Computed values

crystal; space group; system; theory; remark; result
Zr₂NiAsP; No. 194; -; DFT (LDA); -; average DOS within approximately ±0.4 eV of the Fermi level 0.286 states/eV per atom
Ti₂ZnN MAX phase; -; S at the N position (SN), 1/8 substitution; DFT-r2SCAN; -; average DOS within approximately ±0.4 eV of the Fermi level 0.523 states/eV per atom
AuCuInSn₃; No. 156; Bi at the Sn position (BiSn) (site 4 of 6), 1/18 substitution; optPBE-vdW; -; average DOS within approximately ±0.4 eV of the Fermi level 0.389 states/eV per atom
Sn3Ge2Si7; Cm; Ga substituting for Ge (next to 4 Si), 1 in 6; DFT-HSE06; -; average DOS within approximately ±0.4 eV of the Fermi level 0.056 states/eV per atom
PtCoO2; R-3m; -; DFT (LDA); -; average DOS within approximately ±0.4 eV of the Fermi level 0.283 states/eV per atom
Nb₅WCN₅; No. 8; neutral N monovacancy (VN) (site 4 of 5), 36 atoms per supercell; DFT-PBEsol; -; average DOS within approximately ±0.4 eV of the Fermi level 0.306 states/eV per atom
Zr2PtSi2; C2/m; Hf substituting for Zr, 1 in 14; DFT-HSE06; -; average DOS within approximately ±0.4 eV of the Fermi level 0.410 states/eV per atom
ZrNb₂N₃; No. 155; -; DFT-r2SCAN; -; average DOS within approximately ±0.4 eV of the Fermi level 0.330 states/eV per atom
Pt₅Se₈Te₂; No. 156; Sb at the Se position (SbSe) (site 5 of 8), 1/24 substitution; rVV10; -; average DOS within approximately ±0.4 eV of the Fermi level 0.337 states/eV per atom
Ti₂V₂GeSi; No. 99; W at the vanadium position (W_V), 1/8 substitution; DFT-r2SCAN; -; average DOS within approximately ±0.4 eV of the Fermi level 0.534 states/eV per atom
Sc₃CoCu₂; No. 123; -; DFT-PBEsol; -; "average DOS within approximately ±0.4 eV of the Fermi level 0.758 states/eV per atom; spin polarisation of the electronic states near the Fermi level -0.34 %; largest local spin magnetic moment μ_spin 0.479 μB"
CrMn2Pt; P4/mmm; neutral Cr-on-Pt antisite, 32-atom cell; DFT-PBEsol; doubtful; "average DOS within approximately ±0.4 eV of the Fermi level 1.003 states/eV per atom; spin polarisation of the electronic states near the Fermi level -27.95 %; total spin magnetic moment of the cell 13.71 μB; largest local spin magnetic moment μ_spin 2.115 μB"
ZrTa8Nb2; C2/m; -; DFT-HSE06; -; average DOS within approximately ±0.4 eV of the Fermi level 1.152 states/eV per atom
CaMg₅Al₂; No. 12; -; DFT-r2SCAN; -; average DOS within approximately ±0.4 eV of the Fermi level 0.327 states/eV per atom
RbEuS₂; No. 166; Se at the S position (SeS), 1/14 substitution; DFT-PBEsol; -; "average DOS within approximately ±0.4 eV of the Fermi level 1.353 states/eV per atom; spin polarisation of the electronic states near the Fermi level 97.20 %; total spin magnetic moment of the cell 42 μB; largest local spin magnetic moment μ_spin 6.350 μB"
V₁₀CuAu; No. 12; -; rSCAN; -; average DOS within approximately ±0.4 eV of the Fermi level 1.010 states/eV per atom
Zr₂Cr₃Si; No. 194; Mn at the Cr position (MnCr), 1/18 substitution; DFT-PBEsol; -; average DOS within approximately ±0.4 eV of the Fermi level 0.846 states/eV per atom
Hf6TiC5N2; Cm; neutral Hf vacancy (site 4 of 6), 42-atom cell; DFT-HSE06; -; average DOS within approximately ±0.4 eV of the Fermi level 0.184 states/eV per atom
Nb₃WSi₂C₆; No. 156; -; vdW-DF3-opt2; -; average DOS within approximately ±0.4 eV of the Fermi level 0.454 states/eV per atom
Co4Pt5Ni4; P-1; Ga substituting for Co, 1 in 8; DFT-r2SCAN; -; "average DOS within approximately ±0.4 eV of the Fermi level 0.826 states/eV per atom; spin polarisation of the electronic states near the Fermi level -59.68 %; total spin magnetic moment of the cell 22.98 μB; largest local spin magnetic moment μ_spin 2.102 μB"
Co4Ag5Cu3; P3m1; -; DFT-HSE06; -; "average DOS within approximately ±0.4 eV of the Fermi level 0.301 states/eV per atom; spin polarisation of the electronic states near the Fermi level -24.24 %; largest local spin magnetic moment μ_spin 2.314 μB"
Pd₇Au₃Zn₂; No. 69; -; vdW-DF2; -; average DOS within approximately ±0.4 eV of the Fermi level 0.675 states/eV per atom
V₂MoMn; No. 123; Cu at the Mn position (Cu_Mn), 1/8 substitution; DFT-PBEsol; -; average DOS within approximately ±0.4 eV of the Fermi level 0.705 states/eV per atom
AgCu₂O₄; No. 2; -; DFT-PBEsol; -; average DOS within approximately ±0.4 eV of the Fermi level 0.460 states/eV per atom
CaTcF₆; No. 225; neutral Ca monovacancy (VCa), 32 atoms per supercell; DFT (LDA); doubtful: the average over energy may be far from the value at the Fermi level itself, and can even change the other way; average DOS within approximately ±0.4 eV of the Fermi level 1.029 states/eV per atom
Ti2Ta2AlC3; P3m1; -; DFT-r2SCAN; -; average DOS within approximately ±0.4 eV of the Fermi level 0.273 states/eV per atom
BaMg₃La₂; No. 123; neutral O interstitial (Oᵢ), 24 atoms per supercell; DFT-HSE06; -; average DOS within approximately ±0.4 eV of the Fermi level 0.792 states/eV per atom
RhPdNiAl; No. 216; neutral antisite Pd on the Al sublattice (PdAl), 32 atoms per supercell; DFT (LDA); -; "average DOS within approximately ±0.4 eV of the Fermi level 1.276 states/eV per atom; spin polarisation of the electronic states near the Fermi level -33.24 %; largest local spin magnetic moment μ_spin 0.580 μB"
PdAuSnBi; No. 156; -; BEEF-vdW; -; average DOS within approximately ±0.4 eV of the Fermi level 0.452 states/eV per atom
Sr₂Ag₄SnGe₃; No. 115; neutral Ge monovacancy (VGe) (5-fold site), 30 atoms per supercell; rev-vdW-DF2; -; average DOS within approximately ±0.4 eV of the Fermi level 0.439 states/eV per atom
Sc₄AgZn; No. 123; Al at the Zn position (AlZn), 1/4 substitution; r²SCAN+SOC; -; average DOS within approximately ±0.4 eV of the Fermi level 1.248 states/eV per atom
Ru5Rh2Al7; P2/m; Co substituting for Rh, 1 in 4; DFT-r2SCAN; -; average DOS within approximately ±0.4 eV of the Fermi level 0.585 states/eV per atom